Simulation summary

The point defect Br_B in YB6 [Pm-3m, #221] (1 in 24) was studied in HISS, where its density of states within about 0.4 eV of the Fermi energy equals 0.046 states/eV per atom.
The point defect Hg_Al (site 2 of 3) in La2PtCu3Al4 [C222, #21] (1 in 12) was studied in hybrid DFT (HSE06), where its density of states within about 0.4 eV of the Fermi energy equals 0.519 states/eV per atom.